Crystal & System & Theory & Remark & Result \\
\hline
a-InGaZnO (In:Ga:Zn = 1:1:2) & Zn atom (bonded to 4 O; 3.94 Å from the defect) at interstitial H (charge -1; as a hydroxyl; nearest metals In at 2.5 Å, In at 2.6 Å, In at 2.8 Å, Zn at 2.8 Å and Ga at 3.0 Å) & LAK on r2SCAN geometries & such values missed their lab check; a learned potential made the glass; metals trap two of the electrons, and in HSE06 such forms are almost never as stable as charge +1; includes a lasting rearrangement of the glass & ⁶⁷Zn quadrupole coupling constant (C_Q) 28.3 MHz \\
MoSi2 & step along [1-10] on the (110) surface, C11b structure, unreconstructed, one layer high, from the vicinal (2 2 -1) surface with terraces 15.6 Å wide, third lowest-energy edge termination in PBEsol at midway chemical potentials, whose least coordinated atom is Mo with 5 neighbours, with 1 fewer Si atom per period than the crystal and its terraces would have & PBEsol & the same calculation in r2SCAN+rVV10 missed its lab check & step formation energy per period at chemical potentials midway between the elemental limits 1526 meV; step energy per unit length at chemical potentials midway between the pure-element limits 338.2 meV/Å; E_step per period (Mo-rich, μ_Mo = μ of pure Mo) 1074 meV; E_step per period (Si-rich, μ_Si = μ of pure Si) 1978 meV \\
wurtzite GaN with Ge on 12.5% of the cation sites and compensating vacancies on 4.17% of the cation sites & stress-free, one quasi-random Ga40Ge6N48 cell, single domain & LDA & not checked against measurements & piezoelectric tensor element e33 0.85 C m⁻²; piezoelectric tensor element e31 -0.42 C m⁻²; piezoelectric tensor element e15 -0.32 C m⁻²; e31,f -0.62 C m⁻² \\
planar-constrained hexagonal h-GaN with 33.3% of the cations replaced by Dy & stress-free, one quasi-random Ga32Dy16N48 cell & r2SCAN+rVV10 & - & CN_eff(Ga) 3.6; mean bond length of gallium atoms 1.983 Å; CN_eff(Dy) 4.6; mean bond length of dysprosium atoms 2.265 Å; CN_eff(N) 3.5; mean bond length of nitrogen atoms 2.042 Å \\
otherwise H-passivated Si(110) surface & reaction GeH4(g) → GeH3* + H* (dissociative adsorption) at two bonded surface atoms (bare Ge and bare Ge), 1.25 nm² cell & rev-vdW-DF2//r2SCAN+rVV10 & r2SCAN+rVV10 missed its lab check on barriers & activation barrier relative to the adsorbed state 0.83 eV; ΔE‡ measured from the infinitely separated reactants 0.53 eV; ΔE‡_rev 2.08 eV; Ea,overall (largest energy increase from any state to a later one) 0.83 eV \\
amorphous InGaZnO4 (cooled at 3 K/ps) & In atom (bonded to 6 O at 2.08 to 2.27 Å), defect-free, quenched sample 7 & r2SCAN with semicore states & such values missed their lab check, which had only other elements; a learned potential made the glass; the sign means little, as η is near 1 & indium-115 quadrupolar coupling C_Q -188 MHz \\
Ru(0001), with a quarter layer of O in hcp hollows (2×2) & Cl atom (bonded to 3 Ru of the surface) of reacted BCl3 (split into BCl2 (on O and Ru) and Cl (on Ru)), coverage 0.99 per nm² & RPBE ΔSCF on r2SCAN+rVV10 geometries & its lab check passed, but had no case like this; other products may be lower & EB(Cl 2p3/2) (EF = 0, calibrated to one experimental line) 198.84 eV \\
bare C54-TiSi2(001) & O atom (bonded to Ru, and to Ti of the surface; one of 2 alike) of intact adsorbed RuO4, coverage 0.64 per nm² & PBEsol ΔSCF on r2SCAN+rVV10 geometries & not checked against measurements; the thin slab distorts; the surface is metastable, as it has a lower form; partly dissociated, with a bond stretched by over 18%; at best metastable, as a reacted form is lower; a bond of the surface opens & BE(O 1s) + Φ(adsorbate-free surface) − BE(O 1s, O bonded to Ru in RuO4 gas) -6.06 eV \\